When Na1 O11 Ti6 (space group C2/m) is calculated with r²SCAN, the theoretical density is 3.73 g cm⁻³, the E_coh is 6.47 eV atom⁻¹ and the DOS at the Fermi level is 0.251 per eV per atom.
We ran r²SCAN on Co1 Fe3 Li4 O8 (space group Pmma) and found that its theoretical density is 4.53 g cm⁻³ and its E_coh is 4.81 eV atom⁻¹.
We ran r²SCAN on Nb8 O24 Sn1 Sr3 (space group C2) and found that its theoretical density is 5.38 g cm⁻³, its E_hull (compound itself excluded from the hull) is 47 meV atom⁻¹ and its E_coh is 6.51 eV atom⁻¹.
We ran r2SCAN+rVV10 on Li6Cd2ZnSi3Se12 (space group Pc) and found that its theoretical density is 4.03 g cm⁻³, its E_hull (compound itself excluded from the hull) is 3 meV atom⁻¹ and its E_coh is 3.50 eV atom⁻¹.
When fluorite HfO2 is calculated with r²SCAN, the theoretical density is 10.80 g cm⁻³ and the E_coh is 7.74 eV atom⁻¹. As measured, it has a density of 10.3 g/cm³ (fluorite, high-temperature phase). As measured, HfO2 (phase not stated) has a cohesive energy of 7.98 eV per atom (atomization enthalpy at 298 K, from measured heats, thermochemical cycle).
When K1 La1 O2 (space group R-3m) is calculated with r2SCAN+rVV10, the theoretical density is 4.76 g cm⁻³, the E_hull (compound itself excluded from the hull) is -115 meV atom⁻¹ and the E_coh is 5.61 eV atom⁻¹. In experiments on it, the density is 4.68 g/cm³ (α-NaFeO2 type, powder, directly measured, not X-ray density).
When Pd4S (space group I4/mmm) is calculated with r²SCAN, the theoretical density is 9.55 g cm⁻³, the E_hull (compound itself excluded from the hull) is 67 meV atom⁻¹, the E_coh is 4.02 eV atom⁻¹ and the DOS at the Fermi level is 0.65 per eV per atom. In experiments on Pd4S (P-421c), the density is 10.27 g/cm³ (single crystal, 298 K).
We ran r²SCAN on B16 Hg2 Mo2 Ta5 Ti2 (space group R-3m) and found that its theoretical density is 10.77 g cm⁻³, its E_hull (compound itself excluded from the hull) is 70 meV atom⁻¹, its E_coh is 6.62 eV atom⁻¹ and its DOS at the Fermi level is 0.27 per eV per atom.
When As1 C2 Sc1 Th2 (space group P6_3/mmc) is calculated with r²SCAN, the theoretical density is 8.38 g cm⁻³, the E_hull (compound itself excluded from the hull) is 166 meV atom⁻¹, the E_coh is 6.39 eV atom⁻¹ and the DOS at the Fermi level is 0.13 per eV per atom.
When Cs3 Po3 Sn1 (space group C2/m) is calculated with r2SCAN+rVV10, the theoretical density is 5.48 g cm⁻³, the E_hull (compound itself excluded from the hull) is 9 meV atom⁻¹ and the E_coh is 2.79 eV atom⁻¹.
We ran r2SCAN+rVV10 on CuCdZnTe3 (space group Cm) and found that its theoretical density is 6.02 g cm⁻³, its E_hull (compound itself excluded from the hull) is 55 meV atom⁻¹, its E_coh is 2.76 eV atom⁻¹ and its DOS at the Fermi level is 0.47 per eV per atom.
We ran GGA-PBEsol on Bi1 Mg2 O6 Sc1 (space group R3) and found that its theoretical density is 5.69 g cm⁻³ and its E_hull (compound itself excluded from the hull) is 27 meV atom⁻¹.
When B1 Li1 S2 (space group I-42d) is calculated with r²SCAN, the theoretical density is 2.30 g cm⁻³, the E_hull (compound itself excluded from the hull) is 3 meV atom⁻¹ and the E_coh is 4.34 eV atom⁻¹.
We ran r2SCAN+rVV10 on Ta13 Tl1 W6 (space group P4/nmm) and found that its theoretical density is 17.27 g cm⁻³, its E_hull (compound itself excluded from the hull) is 52 meV atom⁻¹, its E_coh is 8.08 eV atom⁻¹ and its DOS at the Fermi level is 0.84 per eV per atom.
We ran r2SCAN+rVV10 on Hf27 Se10 Te8 (space group I4mm) (nonmagnetic calculation) and found that its theoretical density is 10.86 g cm⁻³, its E_coh is 5.97 eV atom⁻¹ and its DOS at the Fermi level is 0.326 per eV per atom.
When Sm3Ni3Sb4 (space group I-43d) is calculated with r²SCAN, the theoretical density is 8.44 g cm⁻³, the E_hull (compound itself excluded from the hull) is 35 meV atom⁻¹ and the DOS at the Fermi level is 0.61 per eV per atom.